Computed values

octalithium plumbate in R$\bar{3}$ / HSE06 / theoretical E$_g$ 4.1 eV
AgIn$_3$As$_2$Te$_2$ in P$\bar{4}$m2 / HSEsol / volume 30 Å^3/atom
lutetium nickel borocarbide in I4/mmm / r2SCAN / bulk modulus K 204 GPa
MgSc$_2$O$_4$ in Fd$\bar{3}$m / r2SCAN+rVV10 / theoretical smallest valence-to-conduction band separation at the same k-point 4.45 eV
Cr$_4$SnS$_8$ in F$\bar{4}$3m, temperature: 300, mass of: Sn, mass: 28.1 / Boltzmann equation in r2SCAN, with Sn's mass set to 28.1 / average frequency-normalised phonon broadening at 300 K from Boltzmann transport in r2SCAN with a modified mass for one element 0.57 % / relative coherence contribution to the lattice thermal conductivity at 300 K (BTE, r2SCAN, one element's mass changed) 1.33 % / 4-phonon to total scattering rate ratio τ$_{4ph}$⁻¹/τ$_{tot}$⁻¹ for heat-carrying modes with one element's mass rescaled (phonon BTE, r2SCAN, 300 K) 4.1 % / mean free path Λ$_{50}$ at which the normalized cumulative κ$_{lat}$ reaches 0.5 (r²SCAN BTE, one element's mass modified, T = 300 K) 173.4 nm
monoclinic lanthanum dititanate / HSE06 / theoretical smallest valence-to-conduction band separation at the same k-point 4.59 eV / theoretical E$_g$ (with SOC) 4.56 eV / crystal density 5.79 g/cm^3 / energy above the lowest-energy combination of other phases -19 meV per atom [measured: band gap = 3.8 eV (monoclinic perovskite), optical gap = 4.0 eV, density = 5.6 g/cm³]
Li3ZnNb4O12 in P1, (110) surface / r2SCAN / E$_{surf}$ 1.1 J/m^2
Sc2Ti2O7 in Fd-3m / HSE06 / theoretical smallest valence-to-conduction band separation at the same k-point 4.00 eV
Cu$_2$MgIn$_2$S$_5$ in C222$_1$ / r2SCAN / volume 22 Å^3/atom
Sc$_6$Ni$_2$Si in P$\bar{6}$2m / r2SCAN, for the best-conducting or the mean polarisation (remark: above a zero of ε1 at 0.32 eV that is too damped to count) / lowest plasmon energy (best-conducting or mean polarization) 14.19 eV
Cu2CdGeTeSe3 in Cm, (10-1) surface / r2SCAN+rVV10 (remark: may be polar) / E$_{surf}$ 0.6 J/m^2
bismuth oxyselenide in I4/mmm / r2SCAN with independent particles and HSE06's gap, where absorption reaches 1 per μm (remark: by direct transitions alone, 1.07 eV above the indirect gap) / photon energy at which the absorption coefficient reaches 1 μm⁻¹ 2.21 eV
Li2MnSnO4 in Pc / r2SCAN, with HSE06's ε∞ / maximum piezoelectric voltage constant g$_{33}$ 214.8 mV m/N / highest piezoelectric coupling k² for thickness-longitudinal vibration 18.8 % / maximum thickness-shear mode (TSM) coupling k² 24.1 % / maximum piezoelectric energy-harvesting FOM (e$_{31}$,f)²/(ε_0ε_r) 18.5 GPa
TaW8 in I4/mmm / vdW-DF-cx / net magnetic moment μ 0.0 μB per atom
LaAu$_2$Al$_3$ in P6/mmm, (11$\bar{2}$1) face / r2SCAN / E$_{vac}$ − E$_F$ 4.1 eV
FeCo$_2$B in Pnma / r2SCAN+DMFT at 600 K with a fixed double counting / DMFT luminous transmittance of a 10 nm thick metallic film 22 % / band gap in the paramagnetic state (DMFT optics) 0.0 eV / conductivity spectral weight from 0 to 0.5 eV in DMFT, normalised to its band-theory value 82 % / DMFT-calculated linear absorption coefficient for 5000 nm light 33.8 per μm / 5000 nm optical reflectivity within DMFT 87 % / DMFT solar absorptance of a flat surface 35.8 %
NaGeSbTe$_3$ in P3m1, (11$\bar{2}$0) face / r2SCAN+rVV10 / E$_{surf}$ 0.5 J/m^2
Y2Al in Pnma / r2SCAN / crystal density 4.24 g/cm^3 / energy above the lowest-energy combination of other phases -3 meV per atom / E$_{coh}$ per atom 4.28 eV atom⁻¹ / DOS at the Fermi level 0.78 per eV per atom [measured: density = 4.344 g/cm³ (X-ray density)]
Pt$_3$TlAs in P4mm / the Boltzmann equation for a metal (on r2SCAN's electron-phonon coupling, with PBEsol's spin-orbit correction) / conduction-electron mean free path at 300 K calculated with r2SCAN plus any correction for spin-orbit interaction 15.8 nm / phonon contribution to the electrical resistivity at 300 K 23.33 μΩ-cm / r2SCAN resistivity of a square wire of width 8 nm at 300 K, including any spin-orbit correction 45.4 μΩ-cm / electron transport relaxation time τ$_{tr}$ at 300 K (Drude model, r2SCAN, incl. any SOC correction) 24.1 fs / resistivity along the most resistive direction divided by that along the least resistive (r²SCAN, any spin-orbit correction included) 1.61 / r2SCAN electron-phonon resistivity at 300 K in the lowest-resistivity direction, including any SOC correction 20.39 μΩ-cm
HfGe$_2$O$_6$ in P4$_2$/mnm / HSE06 / theoretical smallest valence-to-conduction band separation at the same k-point 4.46 eV / theoretical E$_g$ (with SOC) 4.46 eV / crystal density 7.47 g/cm^3 / energy above the lowest-energy combination of other phases 102 meV per atom
Ca$_3$CdO$_4$ in Cmmm / Boltzmann equation in r2SCAN / fraction of the phonon thermal conductivity carried by interband tunneling at 300 K (r2SCAN BTE) 4.00 % / lattice thermal conductivity anisotropy ratio κ$_{max}$/κ$_{min}$ at 300 K (BTE, r2SCAN) 1.30 / r2SCAN BTE phonon thermal conductivity κ$_{ph}$ in the direction of poorest heat conduction at 300 K 8.80 W/m-K / average phonon linewidth-to-frequency ratio at 300 K from the Boltzmann transport equation with r2SCAN 2.00 % / average κ$_L$ at 300 K (BTE, r2SCAN) 9.98 W/m-K / average lattice thermal conductivity at 300 K for a grain size of 20 nm (r2SCAN) 4.2 W/m-K
Ca$_4$FeAl$_5$Si$_6$O$_{24}$(OH)$_2$ in Pm / r2SCAN+U / net magnetic moment μ 0.0 μB per atom
Ta$_4$GaSi in I422 / r2SCAN / net magnetic moment μ 0.0 μB per atom
Y$_3$Th in P6$_3$/mmc / r2SCAN / G 21 GPa / Young's modulus E 55 GPa
Hg$_3$SbI$_3$ in Pm / r2SCAN+rVV10 / E$_f$ -0.2 eV atom⁻¹
Sr$_2$NbO$_4$ in I4/mmm / r2SCAN / maximum local magnetic moment 0.29 μB / volume magnetization μ$_{0M}$ 0.00 T / Fermi-level spin polarization magnitude 0.00 % / E(lowest non-FM order) − E(FM) -6 meV per magnetic atom
zinc-blende beryllium sulphide / r2SCAN (remark: without LO-TO splitting) / highest-frequency Γ mode without LO–TO splitting 560 cm^-1
MgAg$_3$Sn in Cmcm / r2SCAN / transport spin polarisation P$_t$ (negative for minority spin) 0.00 % / lowest plasma frequency ω$_p$ along any direction 5.67 eV / highest Drude plasma frequency along any direction 6.30 eV / ρ$_{0λ}$ 14.2 10⁻¹⁶ Ω m² / ρλ along the best axis 13.2 10⁻¹⁶ Ω m² / ρλ along the worst axis 15.9 10⁻¹⁶ Ω m²
geikielite (magnesium metatitanate) in R$\bar{3}$ / HSE06 / maximum directional lattice thermal conductivity κ$_{lat}$ at T = 300 K (BTE with HSE06 force constants) 11.48 W/m-K
ScSn$_3$ in Pm$\bar{3}$m / r2SCAN / crystal density 6.85 g/cm^3 / energy above the lowest-energy combination of other phases 147 meV per atom / E$_{coh}$ per atom 3.66 eV atom⁻¹ / DOS at the Fermi level 0.62 per eV per atom
Y$_4$Al$_4$O$_{11}$ in P1 / AMSET without the carriers' screening of phonons (r2SCAN's bands fitted to HSE06's, with spin-orbit coupling) / μ$_e$ (AMSET, 900 K) 1 cm²/(V s) / AMSET power factor at 900 K and optimal electron doping 1.5 μW/(cm K²) / Seebeck coefficient calculated with AMSET at 900 K and an electron concentration of 10¹⁹ cm⁻³ -513 μV/K / peak dimensionless figure of merit for electron carriers at 900 K with an assumed phonon thermal conductivity κ$_{ph}$ 0.13 / second-best-axis μ$_n$ at 900 K computed with AMSET 1 cm²/(V s) / polar optical phonon scattering rate of electrons in the pure crystal at 900 K 823.7 per ps
Cd$_2$SiS$_4$ in I$\bar{4}$2m / r2SCAN+rVV10 / G 15 GPa / Young's modulus E 39 GPa